First-principles data

## Hf₂Zr₂SnS₁₀ (No. 12)
r2SCAN+D3(BJ) results
E_form: -1.61 eV per atom

## Rb₂K₂Mg₄Bi₃Sb (No. 107)
PBEsol results
E_form: -0.52 eV per atom